Computed values

trigonal BaO6PtRu in No. 149, neutral O monovacancy, 27-atom cell / PBEsol+DMFT / largest long-lived d-shell local moment in the paramagnetic state 2.049 μB / max. d-shell μ_inst 2.471 μB
BaInPdSn2, (100) surface slab, about 10 Å thick (on the ordered crystal's own axes), with Ga for the outermost In / PBEsol+DMFT / largest long-lived d-shell local moment in the paramagnetic state 0.013 μB / max. d-shell μ_inst 0.647 μB / QP mass enhancement 1.002